c-Si, Ta_{Si}, charge -1, spin 1, about Td symmetry, nucleus: Si with 4 Si at 2.36 Å, 6.67 Å from the atom with the most spin, mean of 12 alike by r²SCAN on HSE06 geometries (remark: the isotropic part lacks core polarization) => ²⁹Si a_iso -1.70 MHz, ²⁹Si dipolar hyperfine coupling T (A∥ = a_iso + 2T) -0.06 MHz
Si2N2O (Cmc21), P on Si's site next to interstitial H, charge -1, spin 1/2, about C1 symmetry, nucleus: Si with 3 N at 1.64 to 1.75 Å and 1 O at 1.65 Å, 4.1 Å from the atom with the most spin by PBEsol on HSE06 geometries (remark: this charge is never the stable one; the isotropic part lacks core polarization) => ²⁹Si a_iso -9.51 MHz, ²⁹Si dipolar hyperfine coupling T (A∥ = a_iso + 2T) -1.25 MHz
alpha-quartz SiO2, B_{Si}–N_{O} pair, charge -1, spin 1/2, about C1 symmetry, nucleus: Si with 4 O at 1.58 to 1.63 Å, 3.71 Å from the atom with the most spin by PBEsol on HSE06 geometries (remark: the isotropic part lacks core polarization) => ²⁹Si a_iso -2.19 MHz, ²⁹Si dipolar hyperfine coupling T (A∥ = a_iso + 2T) -0.64 MHz
β-Si3N4, Cr_{Si}, charge -1, spin 3/2, about Cs symmetry, nucleus: Si with 4 N at 1.68 to 1.75 Å, 3.01 Å from the atom with the most spin by PBEsol on HSE06 geometries (remark: the isotropic part lacks core polarization) => ²⁹Si a_iso -6.88 MHz, ²⁹Si dipolar hyperfine coupling T (A∥ = a_iso + 2T) -0.62 MHz
4H-SiC, V_{C}, 4H polytype, charge -1, spin 1/2, on the quasi-cubic site of C, about Cs symmetry, nucleus: Si with 4 C at 1.88 to 1.90 Å, 3.11 Å from the atom with the most spin, mean of 2 alike by hybrid DFT (HSE06) (remark: the isotropic part lacks core polarization) => ²⁹Si a_iso -26.1 MHz, ²⁹Si dipolar hyperfine coupling T (A∥ = a_iso + 2T) -2.44 MHz
zinc-blende SiGe (F-43m), vacancy of Ge next to interstitial F, an ordered alloy, charge -2, spin 1/2, about Cs symmetry, nucleus: Si with 4 Ge at 2.40 to 2.42 Å, 6.27 Å from the atom with the most spin, mean of 2 alike by DD-PBE0 on HSE06 geometries (remark: the isotropic part lacks core polarization) => ²⁹Si a_iso -13.0 MHz, ²⁹Si dipolar hyperfine coupling T (A∥ = a_iso + 2T) -2.15 MHz